1. ordered Sn0.2Ge0.4Si0.4(110) surface (#12), H-terminated 8.0 Å slab: HSE03 electron affinity (EA) 3.12 eV
2. Pt5PdCu6 (#10): HSE12s DOS within ~0.4 eV of E_F 0.405 states/eV per atom
3. NbAu (#67): PBEsol DOS within ~0.2 eV of E_F 0.623 states/eV per atom, ⟨v_F⟩ 5.294 10⁵ m/s, isotropic shear modulus μ (Hill approximation) 36.10 GPa, VRH-averaged elastic modulus E 101.7 GPa, ν_H 0.408, longitudinal acoustic velocity (polycrystalline average) 4.076 km/s
4. K2FeO6I (Fm-3m), neutral I vacancy, 40-atom cell, from the pure elements: r2SCAN (remark: not the ground state; doubtful) defect formation energy 7.85 eV